Simulation summary

compound  method  remark  result
AlₓGa₁₋ₓN (x = 0.6875)/aluminum nitride heterojunction grown on Al₀.₄₇Ga₀.₅₃N(101̄0)  HSE06+SOC  -  conduction-band edge of AlN above that of Al₀.₆₈₇₅Ga₀.₃₁₂₅N 0.463 eV; calculated energy gap of Al₀.₆₈₇₅Ga₀.₃₁₂₅N 4.62 eV; calculated energy gap of AlN 5.45 eV
In₀.₃₁₂₅Al₀.₆₈₇₅As₀.₃₇₅Sb₀.₆₂₅/In₀.₃₇₅Al₀.₆₂₅As₀.₄₃₇₅Sb₀.₅₆₂₅ heterojunction grown on InP(001)  HSE06+SOC  -  conduction-band edge of In₀.₃₇₅Al₀.₆₂₅As₀.₄₃₇₅Sb₀.₅₆₂₅ above that of In₀.₃₁₂₅Al₀.₆₈₇₅As₀.₃₇₅Sb₀.₆₂₅ -0.0272 eV; valence-band edge of In₀.₃₁₂₅Al₀.₆₈₇₅As₀.₃₇₅Sb₀.₆₂₅ above that of In₀.₃₇₅Al₀.₆₂₅As₀.₄₃₇₅Sb₀.₅₆₂₅ 0.0976 eV; calculated energy gap of In₀.₃₁₂₅Al₀.₆₈₇₅As₀.₃₇₅Sb₀.₆₂₅ 1.17 eV; calculated energy gap of In₀.₃₇₅Al₀.₆₂₅As₀.₄₃₇₅Sb₀.₅₆₂₅ 1.24 eV
gallium nitride/InₓAl₁₋ₓN (x = 0.0625) heterojunction grown on GaN(0001)  HSE06+SOC  -  conduction-band edge of In₀.₀₆₂₅Al₀.₉₃₇₅N above that of GaN 0.978 eV; calculated energy gap of GaN 3.22 eV; calculated energy gap of In₀.₀₆₂₅Al₀.₉₃₇₅N 4.72 eV
In0.4375Ga0.5625As/Al0.5Ga0.5As0.6875Sb0.3125 on GaAs(001)  HSE06+SOC  -  conduction-band edge of Al₀.₅Ga₀.₅As₀.₆₈₇₅Sb₀.₃₁₂₅ above that of In₀.₄₃₇₅Ga₀.₅₆₂₅As 0.657 eV; valence-band edge of In₀.₄₃₇₅Ga₀.₅₆₂₅As above that of Al₀.₅Ga₀.₅As₀.₆₈₇₅Sb₀.₃₁₂₅ -0.0852 eV; calculated energy gap of In₀.₄₃₇₅Ga₀.₅₆₂₅As 0.784 eV; calculated energy gap of Al₀.₅Ga₀.₅As₀.₆₈₇₅Sb₀.₃₁₂₅ 1.36 eV
In₀.₃₇₅Ga₀.₆₂₅As₀.₈₇₅Sb₀.₁₂₅/GaAs₁₋ₓSbₓ (x = 0.4375) heterojunction grown on InP(001)  HSE06+SOC  -  conduction-band edge of GaAs₀.₅₆₂₅Sb₀.₄₃₇₅ above that of In₀.₃₇₅Ga₀.₆₂₅As₀.₈₇₅Sb₀.₁₂₅ 0.366 eV; valence-band edge of In₀.₃₇₅Ga₀.₆₂₅As₀.₈₇₅Sb₀.₁₂₅ above that of GaAs₀.₅₆₂₅Sb₀.₄₃₇₅ -0.177 eV; calculated energy gap of In₀.₃₇₅Ga₀.₆₂₅As₀.₈₇₅Sb₀.₁₂₅ 0.502 eV; calculated energy gap of GaAs₀.₅₆₂₅Sb₀.₄₃₇₅ 0.690 eV
cadmium telluride/ZnₓMg₁₋ₓTe (x = 0.375) heterojunction grown on CdTe(001)  HSE06+SOC  -  conduction-band edge of Zn₀.₃₇₅Mg₀.₆₂₅Te above that of CdTe 0.671 eV; valence-band edge of CdTe above that of Zn₀.₃₇₅Mg₀.₆₂₅Te 0.310 eV; calculated energy gap of CdTe 1.27 eV; calculated energy gap of Zn₀.₃₇₅Mg₀.₆₂₅Te 2.25 eV
Hg₀.₃₇₅Zn₀.₆₂₅S₀.₂₅Te₀.₇₅/magnesium sulfide heterojunction grown on ZnSe₀.₅₅Te₀.₄₅(001)  HSE06+SOC  -  conduction-band edge of MgS above that of Hg₀.₃₇₅Zn₀.₆₂₅S₀.₂₅Te₀.₇₅ 1.01 eV; valence-band edge of Hg₀.₃₇₅Zn₀.₆₂₅S₀.₂₅Te₀.₇₅ above that of MgS 2.49 eV; calculated energy gap of Hg₀.₃₇₅Zn₀.₆₂₅S₀.₂₅Te₀.₇₅ 0.814 eV; calculated energy gap of MgS 4.32 eV
GaAs₁₋ₓSbₓ (x = 0.8125)/aluminum arsenide heterojunction grown on In₀.₃₄Al₀.₆₆As(110)  HSE06+SOC  -  conduction-band edge of AlAs above that of GaAs₀.₁₈₇₅Sb₀.₈₁₂₅ 0.0764 eV; valence-band edge of GaAs₀.₁₈₇₅Sb₀.₈₁₂₅ above that of AlAs 1.31 eV; calculated energy gap of GaAs₀.₁₈₇₅Sb₀.₈₁₂₅ 0.489 eV; calculated energy gap of AlAs 1.87 eV
InₓGa₁₋ₓAs (x = 0.875)/InₓAl₁₋ₓAs (x = 0.5) heterojunction grown on In₀.₃₇₅Al₀.₆₂₅As(110)  HSE06+SOC  -  conduction-band edge of In₀.₅Al₀.₅As above that of In₀.₈₇₅Ga₀.₁₂₅As 0.654 eV; valence-band edge of In₀.₈₇₅Ga₀.₁₂₅As above that of In₀.₅Al₀.₅As 0.410 eV; calculated energy gap of In₀.₈₇₅Ga₀.₁₂₅As 0.418 eV; calculated energy gap of In₀.₅Al₀.₅As 1.48 eV
InₓGa₁₋ₓAs (x = 0.9375)/In₀.₆₂₅Al₀.₃₁₂₅Ga₀.₀₆₂₅As heterojunction grown on In₀.₇₅Al₀.₂₅As(001)  HSE06+SOC  -  conduction-band edge of In₀.₆₂₅Al₀.₃₁₂₅Ga₀.₀₆₂₅As above that of In₀.₉₃₇₅Ga₀.₀₆₂₅As 0.408 eV; valence-band edge of In₀.₉₃₇₅Ga₀.₀₆₂₅As above that of In₀.₆₂₅Al₀.₃₁₂₅Ga₀.₀₆₂₅As 0.183 eV; calculated energy gap of In₀.₉₃₇₅Ga₀.₀₆₂₅As 0.333 eV; calculated energy gap of In₀.₆₂₅Al₀.₃₁₂₅Ga₀.₀₆₂₅As 0.924 eV
magnesium telluride/MgSe₁₋ₓTeₓ (x = 0.75) heterojunction grown on CdTe(001)  HSE06+SOC  -  conduction-band edge of MgSe₀.₂₅Te₀.₇₅ above that of MgTe -0.263 eV; valence-band edge of MgTe above that of MgSe₀.₂₅Te₀.₇₅ 0.0175 eV; calculated energy gap of MgTe 2.93 eV; calculated energy gap of MgSe₀.₂₅Te₀.₇₅ 2.69 eV
In0.625Ga0.375As/In0.8125Al0.125Ga0.0625As on InP(001)  HSE06+SOC  -  conduction-band edge of In₀.₈₁₂₅Al₀.₁₂₅Ga₀.₀₆₂₅As above that of In₀.₆₂₅Ga₀.₃₇₅As 0.0847 eV; valence-band edge of In₀.₆₂₅Ga₀.₃₇₅As above that of In₀.₈₁₂₅Al₀.₁₂₅Ga₀.₀₆₂₅As 0.0150 eV; calculated energy gap of In₀.₆₂₅Ga₀.₃₇₅As 0.536 eV; calculated energy gap of In₀.₈₁₂₅Al₀.₁₂₅Ga₀.₀₆₂₅As 0.635 eV
yttrium indium oxide/lead hafnate heterojunction grown on BaTiO₃(001)  a dielectric-dependent hybrid+SOC  this method failed a lab check: barrier for electrons  conduction-band edge of PbHfO₃ above that of YInO₃ -1.27 eV
gallium nitride/AlₓGa₁₋ₓN (x = 0.9375) heterojunction grown on GaN(0001)  HSE06+SOC  -  conduction-band edge of Al₀.₉₃₇₅Ga₀.₀₆₂₅N above that of GaN 1.22 eV; calculated energy gap of GaN 3.22 eV; calculated energy gap of Al₀.₉₃₇₅Ga₀.₀₆₂₅N 4.93 eV
GaP0.375Sb0.625/InP on InP(110)  HSE06+SOC  -  conduction-band edge of InP above that of GaP₀.₃₇₅Sb₀.₆₂₅ -0.390 eV; valence-band edge of GaP₀.₃₇₅Sb₀.₆₂₅ above that of InP 0.835 eV; calculated energy gap of GaP₀.₃₇₅Sb₀.₆₂₅ 0.940 eV; calculated energy gap of InP 1.38 eV
GaAs0.5Sb0.5/AlAs0.9375Sb0.0625 on InP(001)  HSE06+SOC  -  conduction-band edge of AlAs₀.₉₃₇₅Sb₀.₀₆₂₅ above that of GaAs₀.₅Sb₀.₅ 0.103 eV; valence-band edge of GaAs₀.₅Sb₀.₅ above that of AlAs₀.₉₃₇₅Sb₀.₀₆₂₅ 0.715 eV; calculated energy gap of GaAs₀.₅Sb₀.₅ 0.741 eV; calculated energy gap of AlAs₀.₉₃₇₅Sb₀.₀₆₂₅ 1.56 eV
indium arsenide/In₀.₆₈₇₅Al₀.₃₁₂₅As₀.₁₂₅P₀.₈₇₅ heterojunction grown on InAs₀.₂₅P₀.₇₅(001)  HSE06+SOC  -  conduction-band edge of In₀.₆₈₇₅Al₀.₃₁₂₅As₀.₁₂₅P₀.₈₇₅ above that of InAs 0.822 eV; valence-band edge of InAs above that of In₀.₆₈₇₅Al₀.₃₁₂₅As₀.₁₂₅P₀.₈₇₅ 0.486 eV; calculated energy gap of InAs 0.318 eV; calculated energy gap of In₀.₆₈₇₅Al₀.₃₁₂₅As₀.₁₂₅P₀.₈₇₅ 1.63 eV
germanium/Si₁₋ₓGeₓ (x = 0.0625) heterojunction grown on Si₀.₅Ge₀.₅(001)  HSE06+SOC  -  conduction-band edge of Si₀.₉₃₇₅Ge₀.₀₆₂₅ above that of Ge -0.629 eV; valence-band edge of Ge above that of Si₀.₉₃₇₅Ge₀.₀₆₂₅ 0.757 eV; calculated energy gap of Ge 0.681 eV; calculated energy gap of Si₀.₉₃₇₅Ge₀.₀₆₂₅ 0.809 eV
zinc telluride/InAs₁₋ₓPₓ (x = 0.5) heterojunction grown on GaSb(110)  HSE06+SOC  this method failed a lab check: barrier for electrons  conduction-band edge of InAs₀.₅P₀.₅ above that of ZnTe -1.43 eV
Ge0.875Sn0.125/Si0.6875Ge0.3125 on Si0.25Ge0.75(001)  HSE06+SOC  -  conduction-band edge of Si₀.₆₈₇₅Ge₀.₃₁₂₅ above that of Ge₀.₈₇₅Sn₀.₁₂₅ -0.370 eV; valence-band edge of Ge₀.₈₇₅Sn₀.₁₂₅ above that of Si₀.₆₈₇₅Ge₀.₃₁₂₅ 0.761 eV; calculated energy gap of Si₀.₆₈₇₅Ge₀.₃₁₂₅ 0.730 eV
germanium/In₀.₁₈₇₅Al₀.₆₂₅Ga₀.₁₈₇₅P heterojunction grown on Ge(110)  HSE06+SOC  this method failed a lab check: barrier for electrons  conduction-band edge of In₀.₁₈₇₅Al₀.₆₂₅Ga₀.₁₈₇₅P above that of Ge 0.0921 eV
La₀.₅Y₀.₅Sc₀.₇₅Lu₀.₂₅O₃/lanthanum scandate heterojunction grown on LaScO₃(001)  a dielectric-dependent hybrid+SOC  this method failed a lab check: barrier for electrons  conduction-band edge of LaScO₃ above that of La₀.₅Y₀.₅Sc₀.₇₅Lu₀.₂₅O₃ -0.192 eV
In0.375Ga0.625As/In0.3125Al0.375Ga0.3125As on In0.375Ga0.625As(001)  HSE06+SOC  -  conduction-band edge of In₀.₃₁₂₅Al₀.₃₇₅Ga₀.₃₁₂₅As above that of In₀.₃₇₅Ga₀.₆₂₅As 0.388 eV; valence-band edge of In₀.₃₇₅Ga₀.₆₂₅As above that of In₀.₃₁₂₅Al₀.₃₇₅Ga₀.₃₁₂₅As 0.201 eV; calculated energy gap of In₀.₃₇₅Ga₀.₆₂₅As 0.743 eV; calculated energy gap of In₀.₃₁₂₅Al₀.₃₇₅Ga₀.₃₁₂₅As 1.33 eV
Al₀.₀₆₂₅Ga₀.₉₃₇₅As₀.₄₃₇₅Sb₀.₅₆₂₅/InₓAl₁₋ₓAs (x = 0.75) heterojunction grown on In₀.₇₅Al₀.₂₅As(001)  HSE06+SOC  -  conduction-band edge of In₀.₇₅Al₀.₂₅As above that of Al₀.₀₆₂₅Ga₀.₉₃₇₅As₀.₄₃₇₅Sb₀.₅₆₂₅ -0.296 eV; valence-band edge of Al₀.₀₆₂₅Ga₀.₉₃₇₅As₀.₄₃₇₅Sb₀.₅₆₂₅ above that of In₀.₇₅Al₀.₂₅As 0.527 eV; calculated energy gap of Al₀.₀₆₂₅Ga₀.₉₃₇₅As₀.₄₃₇₅Sb₀.₅₆₂₅ 0.620 eV; calculated energy gap of In₀.₇₅Al₀.₂₅As 0.851 eV